SnCuY3S7 [P63, hexagonal], T = 600 K by r2SCAN => median free path (heat carriers) 11 nm, median speed (heat carriers) 2.2 km/s, median lifetime (heat carriers) 4.3 ps
InSiS3 [C2/m, monoclinic], T = 600 K by r2SCAN+rVV10 => median free path (heat carriers) 3.2 nm, median speed (heat carriers) 2.4 km/s, median lifetime (heat carriers) 1.5 ps
lanthanum vanadate [P4/nbm, tetragonal], T = 600 K by r2SCAN => median free path (heat carriers) 7.3 nm, median speed (heat carriers) 2.9 km/s, median lifetime (heat carriers) 2.4 ps
MnZn4Te5 [I-4, tetragonal], T = 300 K by r2SCAN+rVV10 => median free path (heat carriers) 420 nm, median speed (heat carriers) 2.1 km/s, median lifetime (heat carriers) 200 ps